| formula | case | method | remark | result |
|---|---|---|---|---|
| α-cristobalite SiO2(101) with 4.9 single silanols per nm² | reaction O-Mg(C5H5)* + O3 → O-Mg(C5H5O3)* (oxidant's insertion; following O-H* + MgCp2 → O-Mg(C5H5)* + CpH; the grafted Mg is bonded to one O and one OH of the surface), 1.63 nm² cell | r2SCAN+rVV10 | not checked against measurements; other bonds change too | product energy referenced to the separated reactants -3.24 eV |
| reaction Ru(Me-amd)2(CO)2* + H* → Ru(Me-amd)(CO)2* + HMe-amd* on Ru/Si-terminated CsCl-type RuSi(110) | HMe-amd: N,N'-dimethylacetamidine, Me-amd: N,N'-dimethylacetamidinate | r2SCAN+rVV10//rev-vdW-DF2 | this method puts whole depositions too far uphill | energy of reaction with all species adsorbed separately -2.48 eV |
| clean Ge(001)-(2×1) apart from the reaction site | reaction SiH2Cl* → SiH2* + Cl* (decomposition of an adsorbed fragment; the group's Cl moves to a surface Ge atom that is three or more bonds from its site, and its Si atom bonds to a surface Ge atom that is two bonds from its site) at the two atoms of one dimer (Ge-SiH2Cl and Ge-Cl), 2.56 nm² cell | rev-vdW-DF2//r2SCAN+rVV10 | not checked against measurements; the reference surface relaxed to a lower form | ΔE to the best-site product found 0.14 eV |
| bare wurtzite ZnO(10-10) | reaction ZnEt* → Zn* + Et* (further dissociation; following ZnEt2 → ZnEt* + Et*; the grafted Zn is bonded to one O of the surface), 1.34 nm² cell | RPBE//r2SCAN+rVV10 | not checked against measurements | reaction energy 1.78 eV; ΔE to the best-site product found 1.36 eV |
| surface reaction CH2CHCH2(ads) → CH2CHCH(ads) + H(ads) on IrAl(110) (Al/Ir termination, Al precoverage 3.9 nm⁻²) | 1.02 nm² cell | RPBE//rev-vdW-DF2 | not checked against measurements | energy of reaction with all species adsorbed separately -0.21 eV |
| surface reaction CH3OH_ads → CH2OH_ads + H_ads on Ru(0001) with 2.0 × 10¹⁴ cm⁻² of preadsorbed CH2CHCHCH2 | 1.02 nm² cell | r2SCAN+rVV10//rev-vdW-DF2 | not checked against measurements | energy of reaction with all species adsorbed separately -0.27 eV |
| reaction SiH2Cl2* → SiHCl2* + H* on Si-terminated PtSi(011) (axes b < a < c) precovered with 15.8 Si per nm² | 1.58 nm² cell | RPBE//rev-vdW-DF2 | not checked against measurements; the surface itself rearranges; the layer rearranges into a higher form than its reference, and a lower one may exist; the layer rearranges into a lower form than its reference; an adsorbed state may be short-lived; the search may have missed a lower arrangement of the layer | energy of reaction with all species adsorbed separately -1.07 eV |
| dissociation of adsorbed CH3Br into CH3* and Br* on Si-terminated Mo5Si3(110) | - | r2SCAN+rVV10//rev-vdW-DF2 | not checked against measurements | energy of reaction with all species adsorbed separately -1.94 eV |
| β-Si3N4(0001) with 6.0 NH2 and 6.0 NH per nm² | reaction N-H* + N-Mg(C5H5)* → (N)2Mg* + CpH (later ligand exchange; following N-H* + MgCp2 → N-Mg(C5H5)* + CpH; the grafted Mg is bonded to one N and two NH2 of the surface), 1.50 nm² cell | HSE06-D3(BJ)//r2SCAN+rVV10 with a ωB97M-V cluster correction | not checked against measurements | ΔE_rxn (to separated products) 1.85 eV; ΔE_r to the adsorbed state, before desorption 1.23 eV; ΔE_des (gaseous product) 0.61 eV |
| elementary step Al(CH3)2ClF* → Al(CH3)2Cl* + F* on D0₂₃-type ZrAl3(110) with Al termination | - | rev-vdW-DF2 | this method puts whole depositions too far uphill | energy of reaction with all species adsorbed separately 0.10 eV |
| GeSe in the amorphous state | reaction Ge-Ge + H2S → Ge-SH + H-Ge of one molecule with one Ge-Ge bond, at one 2.59 Å bond picked for a low transition state, with the attacked Ge bonded to 3 Se and 1 Ge, and the leaving Ge to 2 Se and 2 Ge at angles of 95°, 100° and 168° to the bond | r2SCAN+rVV10 | this method missed its lab check on reaction energies; a learned potential made the glass; other bonds change too | reaction energy ΔE referenced to the isolated molecule and the bare glass, negative if favorable 0.56 eV |
| surface reaction HCOOH_ads → HCOO_ads + H_ads on Mo(321) with 3.0 × 10¹⁴ cm⁻² of preadsorbed (CH3)3CN | 1.67 nm² cell | r2SCAN+rVV10//rev-vdW-DF2 | not checked against measurements; the layer rearranges into a lower form than its reference; the layer rearranges into a higher form than its reference, and a lower one may exist; the layer has a lower arrangement that the search missed; the search may have missed a lower arrangement of the layer | energy of reaction with all species adsorbed separately -1.76 eV |
| SiH4* dissociation to SiH3* + H* over Si-precovered, Si-terminated Mo3Si(110) (8.9 adatoms/nm²) | 1.35 nm² cell | optB88-vdW//rev-vdW-DF2 | not checked against measurements | energy of reaction with all species adsorbed separately -0.81 eV |
| N2O* → N2* + O* on EtCp-precovered Rh(111) (1.9 EtCp/nm²) | 1.57 nm² cell | RPBE//rev-vdW-DF2 | not checked against measurements | energy of reaction with all species adsorbed separately -2.57 eV |
| reaction Al(acac)Cl2* → AlCl2* + acac* on Al/Cu-terminated η2-CuAl(001) (axes b < c < a) | acac: acetylacetonate | optB88-vdW//rev-vdW-DF2 | this method puts whole depositions too far uphill | energy of reaction with all species adsorbed separately 0.99 eV |
| (110) MgF2 surface | ligand transfer F* + AlCl2(CH3) → Cl* + AlFCl(CH3), which hands Cl to a top Mg atom (originally bonded to 5 F), 1.58 nm² cell | r2SCAN+rVV10 | not checked against measurements; the ligand ends on another atom | ΔE from the most strongly bound state found to the isolated products 2.59 eV |
| SiH2I2(a) → SiHI2(a) + H(a) on Si-terminated t-WSi2(112) predosed to a coverage of 5.6 I atoms/nm² | 1.24 nm² cell | r2SCAN+rVV10//rev-vdW-DF2 | not checked against measurements; the surface itself rearranges; the layer rearranges into a higher form than its reference, and a lower one may exist; the layer has a lower arrangement that the search missed; may include a further rebuilding of the surface | energy of reaction with all species adsorbed separately 0.21 eV |
| SiF2I2* scission to SiF2I* + I* on Si-terminated ZrSi2 (021) (axis convention c < a < b) | - | RPBE//rev-vdW-DF2 | not checked against measurements | energy of reaction with all species adsorbed separately -1.43 eV |
| otherwise H-covered Si(001)-2×1, with its top layer of Ge | reaction GeH2C4H9* → GeH3* + CH2C(CH3)2(g) (β-hydride elimination; the group's β H atom goes to the Ge atom that bore the alkyl) at the two atoms of one dimer (Ge-GeH2C4H9 and Ge-H), 2.36 nm² cell | rev-vdW-DF2//r2SCAN+rVV10 | not checked against measurements | ΔE_rxn (to separated products) 1.13 eV; ΔE_r to the adsorbed state, before desorption 0.94 eV; ΔE_des (gaseous product) 0.19 eV |
| SiH3CH3* → CH3* + SiH3* on tetragonal MoSi2(112) (Si-terminated) with 16.9 F/nm² preadsorbed | 1.24 nm² cell | rev-vdW-DF2 | not checked against measurements; the surface itself rearranges; the layer rearranges into a higher form than its reference, and a lower one may exist; the layer has a lower arrangement that the search missed; may include a further rebuilding of the surface | energy of reaction with all species adsorbed separately 1.10 eV |
| the reaction CHCCHCO* → CHCCH* + CO* on Al/Ru-terminated RuAl(110) | - | rev-vdW-DF2 | not checked against measurements | energy of reaction with all species adsorbed separately -0.19 eV |
| elementary step CN* -> C* + N* on the Ir(100) surface | - | optB88-vdW//rev-vdW-DF2 | not checked against measurements | energy of reaction with all species adsorbed separately 0.06 eV |
| TiN(100) clean surface | reaction WCl5 → WCl4* + Cl* (dissociative adsorption), 1.16 nm² cell | RPBE//r2SCAN+rVV10 | not checked against measurements | product energy referenced to the separated reactants -3.17 eV |
| reaction Cu(dmap)2* + H* → Cu(dmap)* + Hdmap* on Al-terminated θ-CuAl2(001) | Hdmap: 1-dimethylamino-2-propanol, dmap: 1-dimethylamino-2-propoxide | rev-vdW-DF2 | this method puts whole depositions too far uphill; a bond is so stretched that an adsorbate may be little more than its pieces | energy of reaction with all species adsorbed separately 0.29 eV |
| reaction SiH3CH3* → CH3* + SiH3* on Si-terminated IrSi(011) (axes b < a < c) precovered with 2.5 CH2CHCH2 per nm² | 1.57 nm² cell | rev-vdW-DF2 | not checked against measurements; the layer rearranges into a higher form than its reference, and a lower one may exist | energy of reaction with all species adsorbed separately -1.42 eV |
| bare InAs(110) | etch step (*As)2(*AsF)InF → the surface without it + InF(g) (InF leaving; once the site has reacted with 1 F2), 1.57 nm² cell | HSE06-D3(BJ)//r2SCAN+rVV10 | not checked against measurements | net reaction energy after product desorption 2.60 eV; E_des(product) 1.67 eV |
| dissociation of adsorbed CH3C into adsorbed CH2C and H on the Hf/N-terminated HfN(100) surface | - | RPBE//rev-vdW-DF2 | not checked against measurements | energy of reaction with all species adsorbed separately -0.23 eV |
| cleavage of adsorbed CH3NC(CH3)(O)NCH3 into a surface-bound N,N'-dimethylacetamidinate ligand and one oxygen adatom on Co(0001) | Me-amd: N,N'-dimethylacetamidinate | RPBE//rev-vdW-DF2 | not checked against measurements | energy of reaction with all species adsorbed separately -1.47 eV |
| N elimination from adsorbed HCN to adsorbed CH on Si-terminated NbSi2(10-12) already carrying 2.0 N/nm² | 1.53 nm² cell | rev-vdW-DF2 | not checked against measurements; the surface itself rearranges; the search may have missed a lower arrangement of the layer | energy of reaction with all species adsorbed separately -0.70 eV |
| H-Si(110) surface with each top Si atom singly terminated | etch step (*Si)(*SiH)2Si• + SF4(g) → (*Si)(*SiH)2SiF + SF3(g) (the dangling bond taking F from SF4), 1.25 nm² cell | HSE06-D3(BJ)//r2SCAN+rVV10 with a ωB97M-V cluster correction | not checked against measurements; its electronic state is in doubt | relative energy of the adsorbed product state (separated reactants = 0) -1.91 eV |
| otherwise adsorbate-free InN(10-10) surface | reaction C2H5* + H* → C2H6(g) (recombinative desorption) at two top atoms that face each other across a trough (In-C2H5 and N-H), 1.61 nm² cell | r2SCAN+rVV10 | not checked against measurements | reaction energy including product desorption 1.20 eV; reaction energy ΔE before by-product desorption, products adsorbed 0.80 eV; energy required to desorb the gaseous product 0.40 eV |
| reaction NH* + O* → OH* + N* on Si-terminated CoSi2(111) precovered with 9.9 N per nm² | 1.12 nm² cell | optB88-vdW//rev-vdW-DF2 | not checked against measurements; the surface itself rearranges; the layer rearranges into a higher form than its reference, and a lower one may exist; an adsorbed state may be short-lived; may include a further rebuilding of the surface | energy of reaction with all species adsorbed separately -0.47 eV |